First-principles data

r2SCAN+rVV10 gives a reorganized form of the bare monoclinic HfO2 (001) facet after HF adsorption to a coverage of 2.8 nm⁻² (in-plane supercell area: 1.05 nm2) (remark: a rebuilt layer, which a real surface needn't reach; from a provisional projection) an avg. ICOHP (O–Hf back bonds, intact), before modification, surface O binding 1 added H of -7.05 eV and a post-modification mean ICOHP of surviving back bonds to Hf at surface O bonded to 1 added H of -4.36 eV.